compound  system  method  remark  r_min(Pt-Pt) within the cluster [angstrom]  nearest-neighbour distance to surface N [angstrom]  overall charge state of the cluster from Bader charge analysis [e]  μ_spin(cluster), Hirshfeld [μB]  binding energy of the cluster to the surface, relative to the free cluster in the same frozen geometry (positive if bound) [eV]
5-atom Pt cluster on β-Si3N4(10-10) with 4.5 NH2 and 4.5 NH per nm²  lowest flat-lying form  r2SCAN+rVV10  may include a change of the surface itself; a lower flat form between the capping groups may have been missed; the flat form isn't level  2.40  2.13  -0.62  0.0  7.05